Simulation summary

A Ga atom (bonded to 4 O at 1.82 to 1.87 Å) (the 2nd highest in coupling of 3 such) in amorphous InGaZnO4 of low density (5.24 g/cm³) (defect-free, quenched sample 4) was studied in r²SCAN with semicore states (remark: such values missed their lab check; a learned potential made the glass), where its ⁷¹Ga quadrupole coupling C_Q (eQV_zz/h) equals 15.9 MHz.